| formula | space group | case | functional | surface energy γ [J/m^2] |
|---|---|---|---|---|
| CoGa2Al | Cmcm | (110) surface, ending in Al over Co | r2SCAN | 1.2 |
| Ti2VIn | P4/mmm | (100) surface, ending in half a plane of Ti over VIn | r2SCAN | 1.9 |
| MoZn$_{7}$ | Fm$\bar{3}$m | (110) facet, outermost layer a half-occupied layer of Zn, subsurface MoZn$_{3}$ | r2SCAN | 1.4 |
| Sr$_{2}$ZnN$_{2}$ | I4/mmm | (110) facet, outermost layer Sr$_{2}$ZnN$_{2}$, subsurface Sr$_{2}$ZnN$_{2}$ | r2SCAN | 0.6 |
| Ba$_{3}$Ge$_{2}$B$_{6}$O$_{16}$ | P$\bar{1}$ | (011) facet, outermost layer O, subsurface O and B | r2SCAN | 0.6 |
| Mg3Fe4V6O24 | P-1 | (021) surface, ending in half a plane of O over O, O, O, O, half a plane of O and O | r²SCAN+U | 0.6 |
| MgSiTeO$_{6}$ | P$\bar{3}$1c | (0001) facet, outermost layer a half-occupied layer of Mg, subsurface 3 O | r2SCAN | 1.0 |
| KHgSbS3 | C2/c | (11-3) surface, ending in half a plane of K over S | r²SCAN+rVV10 | 0.4 |
| CoSnTeO$_{6}$ | P$\bar{3}$1c | (0001) facet, outermost layer a half-occupied layer of Co, subsurface 3 O | r²SCAN+U | 0.6 |
| CsSmZnTe$_{3}$ | Cmcm | (010) facet, outermost layer Cs, subsurface 2 Te | r²SCAN+rVV10 | 0.4 |
| ordered PbZr$_{0.25}$Ti$_{0.75}$O$_{3}$ | I4mm | (100) facet, outermost layer a half-occupied layer of Pb$_{4}$O$_{4}$, subsurface ZrTi$_{3}$O$_{8}$ | r2SCAN | 0.8 |
| CaFe2As2 | I4/mmm | (101) surface, ending in As over Fe | r2SCAN | 0.9 |
| BaMg$_{2}$Si$_{2}$ | I4/mmm | (101) facet, outermost layer a half-occupied layer of Ba, subsurface Mg | r2SCAN | 0.9 |
| Ca$_{4}$ZnSn$_{2}$ | R$\bar{3}$m | (0001) facet, outermost layer Ca, subsurface Sn | r2SCAN | 0.5 |
| BaSrAuO$_{3}$ | C2/m | (001) facet, outermost layer Ba, subsurface O | r2SCAN | 0.8 |
| Ru$_{2}$MnSn | Fm$\bar{3}$m | (100) facet, outermost layer a half-occupied layer of Ru, subsurface MnSn | r2SCAN | 2.5 |